First-principles data

Crystal; System; Functional; Remark; Average length of the stretching bonds [Å]
amorphous SiO2 surface carrying 4.1 × 10¹⁴ OH/cm²; "band of the Mo-Cl stretch of Cl bonded to Mo (mixed with the Mo-O stretch of OH bonded to Mo and Si; 2 modes per cell) at the reacting site before the step O-H* + O-MoCl4* → (O)2MoCl3* + HCl (earlier: MoCl5 binds at O-H and loses Cl as HCl), computational cell 1.5 nm² in area"; rev-vdW-DF2; one small patch, and a learned potential made the glass; 2.248
monoclinic HfO2(001) after amination, bearing bridging NH2 at 3.8 nm⁻² and bridging OH at 3.8 nm⁻²; "band of the Mo-O stretch of O bonded to Hf and Mo (mixed with the wag of NH2 bonded to two Hf; one mode per cell) at the reacting site after the step N-H* + MoO2Cl2 → N-MoO2Cl* + HCl, computational cell 1.1 nm² in area"; GGA-PBEsol; the product may have lower forms; 1.796
β-Si3N4(0001) with 6.0 NH2/nm² and 6.0 NH/nm²; "band of the N-H stretch of hydrogen-bonded NH2 bonded to Si (the higher in wavenumber of 2 such; one mode per cell) at the reacting site before the step N-H* + N-Hf(NH2)3* → (N)2Hf(NH2)2* + NH3 (earlier: HfCl4 binds at N-H and loses Cl as HCl, then NH3 replaces the grafted group's Cl with NH2, releasing HCl (three times)), computational cell 1.5 nm² in area"; rev-vdW-DF2; -; 1.034